First-principles data

Q: What does scalar-relativistic CCSD(T) give for a pair of neutral Sc and Hg atoms in vacuum (spin-polarized (unrestricted), lowest state found) (remark: unlike r2SCAN's)?
A: The excess of α over β electrons at an interatomic distance of 2.2 Å is 1, the excess of α over β electrons at an interatomic distance of 2.4 Å is 1 and the excess of α over β electrons at an interatomic distance of 2.6 Å is 1.

Q: What does B3LYP-D4/C-PCM give for the aqueous cleavage of the Si-O bond of Si(C2H5)(OH)2-OSiH3 (a cluster model of a low-k film or a silane's monolayer) by OH⁻ (3 further explicit waters, etchant at 1 mol/L, associative path) (remark: this method missed its lab check)?
A: The free energy difference at 25 °C between the two points that fix the ωB97M-V barrier (upper minus lower) is 80.5 kJ/mol.

Q: What does ωB97M-V//ωB97X-D3(BJ) give for the gas-phase dissociation MnMe(CO) → Mn(CO) + CH3 (remark: not checked against measurements; a structure keeps a stray imaginary mode; a ligand is only loosely held, with no true bond)?
A: The 0 K bond dissociation energy is 1.92 eV.

Task: estimate the r²SCAN+rVV10 result for the reaction Hf(MeCp)2Me(OMe) → C14H19HfO* + H* (by C-H scission; Hf(MeCp)2Me(OMe) = methoxo(methyl)bis(methylcyclopentadienyl)hafnium) at a full inhibitor layer of pyridine (bound by pyridine → C5H4N* + ½ H2; 4.7 per nm²) on bare W(110) (1.48 nm² cell) (remark: the inhibitors move aside, over an unknown barrier).
Answer: d_TS(C–H), reacting atoms 1.80 Å, d_TS(H–W), reacting atoms 2.13 Å and d_TS(C–W), reacting atoms 3.48 Å

Task: estimate the PBEsol on r²SCAN geometries result for the coherent (111) twin boundary in ZnSe (space group #216) (rotational twin, in-plane biaxial tension, ε = +2%) (remark: not checked against measurements).
Answer: fault energy per unit area 12.2 mJ/m²

Task: estimate the rev-vdW-DF2 result for single-layer WSe2 stacked on polar single-layer In2S3 with the α-In2Se3 structure (√3×√3 polar layer rotated 30° and strained to the 2×2 WSe2 lattice, octahedrally coordinated side toward the overlayer, polarization away from it) (remark: not checked against measurements; rough, as the gap is nearly or fully closed).
Answer: valence band maximum with respect to the top-surface vacuum level -5.326 eV and conduction band edge E_c relative to the vacuum level on the upper side -5.330 eV

Q: What does GGA-PBEsol give for the band of the antisymmetric Al-N stretch of N bonded to three Al and Si (mixed with the skeletal bend at Al bonded to four N; one mode per cell) at the reacting site after the step SiMe3(NMe2) → SiMe3* + NMe2* on bare AlN(10-10) (0.9 nm² cell) (remark: the product may have lower forms)?
A: The d_avg of the bonds involved in the stretching mode is 1.930 Å.

Task: estimate the r²SCAN result for TiN (space group #225) (under isotropic tensile stress) (remark: run without spin, though a magnetic state lies lower at the highest stress; past the first instability in r2SCAN).
Answer: Ti-N bond length (most elongated bond) at an average linear strain of 6% 2.243 Å, Ti-N bond length (most elongated bond) at an average linear strain of 8% 2.285 Å, Ti-N bond length (most elongated bond) at an average linear strain of 10% 2.327 Å, Ti-N bond length (most elongated bond) at an average linear strain of 12% 2.370 Å, Ti-N bond length (most elongated bond) at an average linear strain of 14% 2.412 Å and Ti-N bond length (most elongated bond) at an average linear strain of 16% 2.454 Å